Calculated properties

1. α-quartz SiO2 in P3221, F on O's site next to interstitial H, in its lowest form at each charge: HSE06 (remark: the pair may not be bound; not checked against measurements) E$_{f}$(strained) − E$_{f}$(unstrained) for q = +2 at E$_{F}$ = E$_{VBM}$, hydrostatic ΔV/V$_{0}$ = -1.5% -24 meV, E$_{f}$(strained) − E$_{f}$(unstrained) for q = +2 at E$_{F}$ = E$_{VBM}$, hydrostatic ΔV/V$_{0}$ = +1.5% 35 meV, change in defect formation energy at -2% biaxial strain in the (001) plane for charge state +2, with the Fermi level at the VBM -61 meV, change in defect formation energy at +2% biaxial strain in the (001) plane for charge state +2, with the Fermi level at the VBM 104 meV, ΔE$_{form}$ (-1% strain, uniaxial stress ∥ [100], q = +2, E$_{F}$ at VBM, most stable orientation) -48 meV, ΔE$_{form}$ (+1% strain, uniaxial stress ∥ [100], q = +2, E$_{F}$ at VBM, most stable orientation) 19 meV
2. m-hafnium oxide, $\mathrm{O_{i}}$–$\mathrm{O_{i}}$, global-minimum configuration found for each charge state: r²SCAN (remark: not checked against measurements) defect relaxation volume in charge state +1 at E$_{F}$ = E$_{VBM}$ 9.3 Å3, V$_{rel}$ (q = +1, E$_{F}$ = CBM) 10.1 Å3
3. amorphous Ga2O3, O atom (bonded to 3 Ga; 2.44 Å from the defect) at interstitial H (charge -1; as a hydroxyl; nearest metals Ga at 2.5 Å, Ga at 2.6 Å, Ga at 2.6 Å, Ga at 2.7 Å and Ga at 3.0 Å): r²SCAN (remark: not checked against measurements; a learned potential made the glass; metals trap two of the electrons, and in HSE06 such forms are almost never as stable as charge +1; without the cell's charged background, about 0.2 eV higher per unit of positive charge; with the core hole its sign may differ) initial-state O 1s core-level binding energy shift relative to the O average in the defect-free film -1.02 eV, initial-state O 1s core-level shift (CLS) from the same atom's binding energy in the pristine structure -0.50 eV
4. (Al, H) co-doped rutile TiO$_{2}$ (1 Ti-site Al and 1 interstitial H in 8 f.u.), SnO$_{2}$-clamped (110) epitaxial film, most stable arrangement identified, space group P1, ideal rutile axis convention with a ≤ b: PBEsol on r2SCAN+rVV10 geometries (remark: not checked against measurements) average a-axis dynamical effective charge of aluminum 3.63 e, average Z*$_{bb}$(Al) 3.64 e, average c-axis Born charge of aluminum 4.04 e, average a-axis dynamical effective charge of titanium 5.51 e, average Z*$_{bb}$(Ti) 5.32 e, average c-axis Born charge of titanium 5.61 e
5. Chevrel LiMo$_{6}$S$_{8}$, r²SCAN geometry: r2SCAN + Boltzmann transport with a constant relaxation time (remark: this method missed its lab check on Hall coefficients for a constant mean free path) normal Hall coefficient at 295 K (low field along a, negative for n-type conduction) 1.78 ×10⁻¹⁰ m³/C, ordinary part of the weak-field Hall coefficient at 295 K for H//c (R$_{H}$ < 0 if electron-like) 0.729 ×10⁻¹⁰ m³/C, orientation-averaged normal Hall coefficient at 295 K (low field, negative for n-type conduction) 1.43 ×10⁻¹⁰ m³/C
6. a-InGaO (In:Ga = 3:1), O atom (of a hydroxyl; neighbours Ga at 1.91 Å (which has 5 O), Ga at 1.95 Å (5 O); H at 0.978 Å; 0.98 Å from the defect) at interstitial H (charge +1; as a hydroxyl; nearest metals Ga at 2.4 Å, In at 2.5 Å, Ga at 2.5 Å, In at 2.6 Å and In at 3.3 Å), broadened by 1 eV, energy scale aligned to the experimental peak of ZnO: LAK with a full core hole on r2SCAN geometries (remark: such values missed their lab check; a learned potential made the glass) O K-edge onset energy (σ = 0.25 Mb) 534.25 eV, spectral centroid E$_{c}$ of the oxygen K-edge absorption in the range 528 to 548 eV 539.99 eV, 1st peak energy in O K-XANES (of 3 peaks) 536.4 eV, O K-edge photoabsorption peak location (no. 2 of 3) 539.6 eV, photon energy at the 3rd of 3 O K-edge absorption maxima 547.2 eV
7. m-ZrO$_{2}$($\bar{1}$11) hydroxylated with 4.5 bridging OH nm⁻², tetrakis(dimethylamido)hafnium adsorbed on a full inhibitor layer of (dimethylamino)trimethylsilane (bound by SiMe3(NMe2) + H* → SiC3H9* + C2H7N; 3.0 per nm²), less one molecule per cell,, A = 1.33 nm² per cell: HSE06-D3(BJ)//r2SCAN+rVV10 (remark: not checked against measurements; includes a rearrangement of the surface) molecular ΔE$_{ads}$ (negative for binding) -1.02 eV
8. clean rutile-SnO$_{2}$(110) slab, surface Sn atom (bonded to 6 O; 1.2 Å below the surface's top heavy atom; one of 6 alike): r2SCAN ΔSCF on r2SCAN+rVV10 geometries (remark: its lab check passed, but had no case like this) tin 3d5/2 core-electron binding energy shift (ΔCEBE) from the same level in the substrate -0.59 eV, initial-state contribution to the substrate-referenced tin 3d5/2 binding-energy shift -0.75 eV, Sn 3d5/2 XPS shift due to final-state effects, measured from the substrate's own peak 0.16 eV
9. bare Ru(0001) versus amorphous Al2O3 with 7.2 F per nm², initial uptake of tricarbonyl(trimethylenemethane)ruthenium with no inhibitor, precursor gas at 10 Pa: transition-state theory on optB88-vdW//r2SCAN+rVV10 (no better than guessing on published processes) (remark: r2SCAN+rVV10 missed its lab check on sticking probabilities; first steps on ideal surfaces, not a film's selectivity; one patch of a glass that a learned potential made; the slab has a lower form; this approach missed its lab check on selectivity; uptake on Ru(0001) may be too high) log10 of the uptake rate on Ru(0001) over that on fluorinated Al2O3 (150 °C) 10.4, log10 of the uptake rate on Ru(0001) over that on fluorinated Al2O3 (250 °C) 9.3, log10 of the uptake rate on Ru(0001) over that on fluorinated Al2O3 (350 °C) 8.6
10. gas-phase reaction Hf(NMe2)4(AsH3) → Hf(NMe2)4 + AsH3: PBE0-D3(BJ) (remark: not checked against measurements; a ligand is only loosely held) bond dissociation enthalpy at 298 K 15.7 kJ/mol, ΔrS(298 K, 1 bar) 134 J/(mol K)
11. interstitial H near the interfaces of SiO$_{2}$ on 4H-SiC(0001) and (000-1), 2.4 Å into the 4H-SiC from interface 2, the C face, (000-1), of 4H-SiC against SiO2, bonded to 1 C + 1 Si at charge +1, bonded to 1 C at charge -1: TASK (remark: one site in one model; the same calculation in HSE06 missed its lab check) defect level (0/-1) above E$_{V}$ of 4H-SiC 1.74 eV
12. antiparallel bilayer of ZrS2 on H-MoTe2 with its upper layer shifted 5/6 of the cell's long diagonal from AbA AcB stacking, sites lettered from the bottom, anions in capitals, strained to a common lattice, AbA BaC is at 1/3: r2SCAN+rVV10 (remark: not checked against measurements; rough, as the gap is nearly or fully closed) energy relative to AbA BaC stacking 37.38 meV per unit cell, spacing of the atomic planes bounding the van der Waals gap 3.582 Å, dipole potential step (upper vacuum relative to lower vacuum) -302.3 mV
13. gas-phase reaction SiH3(OCH2CF3) → SiH3 + OCH2CF3: PBE0-D3(BJ) (remark: not checked against measurements) bond dissociation enthalpy at 298 K 435.2 kJ/mol, ΔrS(298 K, 1 bar) 166 J/(mol K)
14. Ru atom inserted into amorphous ZrO$_{2}$, q = 0, ensemble mean over amorphous models, lowest-energy site in each: r²SCAN (remark: not checked against measurements; a learned potential made the glass) solution energy referenced to bulk Ru 2.94 eV, E$_{sol}$ vs. isolated Ru atom -3.34 eV
15. gas-phase reaction PH2 → PH + H: ωB97M(2)//PBE0-D3(BJ) bond dissociation enthalpy at 298 K 320.6 kJ/mol
16. an antiparallel bilayer of PtS2 on GaS in AbbA BaC stacking, sites lettered from the bottom, anions in capitals, strained to a common lattice: optB86b-vdW (remark: not checked against measurements) dipole potential step (upper vacuum relative to lower vacuum) -107.4 mV, interlayer shear mode of rigid layers 15.2 cm^-1, rigid-layer LBM frequency 30.4 cm^-1